Calculated properties

When Pt on Si's site next to interstitial O in diamond cubic Si (Fd-3m) (charge +1, spin 1/2, about Cs symmetry, nucleus: Si with 4 Si at 2.35 to 2.36 Å, 5.84 Å from the atom with the most spin, mean of 2 alike) is calculated with r2SCAN on HSE06 geometries (remark: probably depends on the cell's size), the local spin population from Voronoi analysis is 0.022 electrons.